SG4 gives Nb2 Pd1 Se6 (space group C2/m) (-1.5% (100) biaxial strain) a DOS within ~0.2 eV of E_F of 0.231 states/eV per atom. DFT (LDA) predicts that Fe5In (space group P-3m1) has a total magnetic moment per atom of 1.82 Bohr magnetons per atom.